First-principles data

r2SCAN on r2SCAN+rVV10 geometries predicts that intact adsorbed TiCl4 on Ru(0001), with a quarter layer of O in hcp hollows (2×2) (coverage 0.99 per nm²) (remark: partly dissociated, with a bond stretched by over 18%; at best metastable, as a reacted form is lower; a bond of the surface opens) has a post-adsorption work function φ of 5.80 eV. r2SCAN on r2SCAN+rVV10 geometries gives intact adsorbed C2H2 on uncovered (111) face of iridium (coverage 0.98 per nm²) a post-adsorption work function φ of 5.11 eV. r2SCAN on r2SCAN+rVV10 geometries predicts that reacted SF6 (split into F4S (with no bond to the surface) and 2 × F (on Ti)) on fully oxygen-covered TiN(111), with the O adatoms extending the N sublattice and a third of them carrying H (coverage 1.08 per nm²) (remark: an idealized termination; other products may be lower) has a post-adsorption work function φ of 4.85 eV. r2SCAN on r2SCAN+rVV10 geometries gives reacted AlH3(NMe3) (split into C3H11AlN (on Cu) and H (on Cu)) on bare Cu(111) (coverage 1.14 per nm²) (remark: other products may be lower) a post-adsorption work function φ of 3.01 eV. r2SCAN on r2SCAN+rVV10 geometries predicts that the adsorbed product of the step H2 → H* + H* (H2 dissociates at a bond to H) on uncovered (110) face of molybdenum (coverage 0.89 per nm²) (remark: the product may have lower forms) has a post-adsorption work function φ of 4.63 eV. r2SCAN on r2SCAN+rVV10 geometries predicts that intact adsorbed BuSH on bare, unpassivated (110) RuAl (coverage 1.00 per nm²) (remark: at best metastable, as a reacted form is lower) has a post-adsorption work function φ of 3.63 eV. r2SCAN on r2SCAN+rVV10 geometries predicts that reacted SiH3Cl (split into ClSi (on Rh) and 3 × H (on Rh)) on uncovered (111) face of rhodium (coverage 1.01 per nm²) (remark: other products may be lower) has a post-adsorption work function φ of 5.18 eV. r2SCAN on r2SCAN+rVV10 geometries gives reacted GeH4 (split into GeH3 (on Ni) and H (on Ni)) on bare, unpassivated (110) NiAl (coverage 1.08 per nm²) (remark: other products may be lower) a post-adsorption work function φ of 4.57 eV. r2SCAN on r2SCAN+rVV10 geometries gives adsorbed atomic Cl on clean C54-TiSi<sub>2</sub>(001) slab (coverage 0.64 per nm²) (remark: the thin slab distorts; the surface is metastable, as it has a lower form; includes a rearrangement of the slab; a bond of the surface opens) a post-adsorption work function φ of 4.52 eV. r2SCAN on r2SCAN+rVV10 geometries predicts that reacted CO2 (split into CO (on W) and O (on W)) on uncovered (110) face of tungsten (coverage 0.88 per nm²) (remark: other products may be lower) has a post-adsorption work function φ of 5.09 eV.